We ran HSE06 on hexagonal Li2Ti [P6/mmm, hexagonal] and found that its Debye temperature ΘD from the average sound velocity is 403.4 K.
When CsScTe2 [R-3m] is calculated with GW (G0W0 from r²SCAN), the calculated minimum vertical band gap is 2.676 eV.
When InB3Sb2As2 [Amm2] (-4.5% biaxial strain in the (001) plane, other dimensions held) is calculated with GGA-PBEsol (remark: without LO-TO splitting), the maximum zone-center phonon frequency (no LO-TO splitting) is 631 cm-1.
When orthorhombic N4YZr3 [Cmmm, orthorhombic] is calculated with revTPSS, the electronic DOS in a window of about ±0.2 eV centered on the Fermi energy is 0.273 states/eV per atom.
When orthorhombic Bi6Ca4O13 [Amm2, orthorhombic] is calculated with MACE-MPA-0+D3(BJ) (machine-learned potential) (remark: without LO-TO splitting), the maximum zone-center phonon frequency (no LO-TO splitting) is 655 cm-1.
We ran PBEsol+DMFT on rhombohedral CaGaNiSr [R3m, rhombohedral] and found that its maximum dynamically screened moment of a d shell in the paramagnetic state is 0.043 μB, its largest instantaneous d-shell magnetic moment is 0.931 μB and its quasiparticle mass enhancement is 1.086.
We ran r²SCAN on tetragonal C5NV3Zr3 [P4/mmm, tetragonal] and found that its density is 6.204 g/cm3, its mean nearest-neighbour distance is 2.184 Å, its lattice parameter a is 3.185 Å, its c-axis length is 13.21 Å and its mean distance d_avg of the 6 nearest atoms from the Zr site is 2.235 Å.
We ran MACE-MPA-0 (machine-learned potential) on tetragonal BiGa2P [I-42d, tetragonal] and found that its volume is 26 A^3/atom.
When rhombohedral MgS2Sc [R-3m, rhombohedral] is calculated with r²SCAN, the E_form is -1.8 eV atom⁻¹.
We ran optB88-vdW on GaSBr [Pmn21] and found that its electron band mass is 0.31 m₀.
When monoclinic AlAsGa3Sb3 [Pm, monoclinic] is calculated with r²SCAN, the calculated band-gap energy is 0.2 eV.
We ran r²SCAN+D3(BJ) on rhombohedral CdSe4Zn3 [R3m, rhombohedral] (-2.4% isotropic strain within the (11-20) plane) and found that its strain-induced change in total energy is 9.580 meV per atom and its average in-plane stress (σxx + σyy)/2 (tensile > 0) is -2.683 GPa.
When orthorhombic BIn3P4 [Pmm2, orthorhombic] is calculated with HSE06, the calculated band-gap energy is 1.1 eV.
When AgCuSb [F-43m] is calculated with HSE06, the E_form is 0.0 eV atom⁻¹.
We ran LMBJ on monoclinic Si5Sn [C2/m, monoclinic] and found that its electron band mass is 0.30 m₀.
We ran GGA-PBEsol on monoclinic Ga3InZn [Cm, monoclinic] and found that its electronic DOS in a window of about ±0.2 eV centered on the Fermi energy is 0.369 states/eV per atom.
When Ru2Co2Ni [P2/m] (-1% biaxial strain in the (001) plane) is calculated with CHGNet 0.3.0 (machine-learned potential), the volume is 12 A^3/atom.
We ran BLYP on tetragonal BaCo2Ge2 [I4/mmm, tetragonal] and found that its volume is 21 A^3/atom.
When rhombohedral CaF6Mn [R-3m, rhombohedral] is calculated with vdW-DF-C09, the maximum spin magnetic moment on a single atom is 2.634 μB.
We ran GGA-PBEsol on Ca3W2As6 [I4/mmm] (remark: without LO-TO splitting) and found that its maximum zone-center phonon frequency (no LO-TO splitting) is 314 cm-1.
We ran r²SCAN on ScAu4Zn3 [P4/mmm] (on the lattice of TiAu4Zn3) and found that its electronic DOS in a window of about ±0.2 eV centered on the Fermi energy is 0.312 states/eV per atom.
When orthorhombic Cd2MgO4Zn [Imma, orthorhombic] is calculated with evGW0@r²SCAN, the calculated minimum vertical band gap is 1.896 eV.
We ran LAK on tetragonal Al2CuNaSe4 [I-4, tetragonal] and found that its calculated minimum vertical band gap is 2.095 eV.
When tetragonal PS4Zn2 [I-42m, tetragonal] (fixed Cu2PS4 cell) is calculated with mBEEF, the electronic DOS in a window of about ±0.2 eV centered on the Fermi energy is 0.474 states/eV per atom.